DFT results

formula & system & functional & remark & binding energy (positive if bound) relative to interstitial H 6.8 Å into the Si (Fermi level at the VBM of Si0.75Ge0.25) [eV] & binding energy (positive if bound) relative to interstitial H 6.8 Å into the Si (Fermi level at mid-gap of Si0.75Ge0.25) [eV] & binding energy (positive if bound) relative to interstitial H 6.8 Å into the Si (Fermi level at the CBM of Si0.75Ge0.25) [eV] \\
\hline
B on Si's site with added H near the interface of pseudomorphic Si0.75Ge0.25 on Si(001) & located in Si, interface 1 at a distance of 7.5 Å & r2SCAN & one site in one model; not checked against measurements & 0.86 & 0.86 & 0.32 \\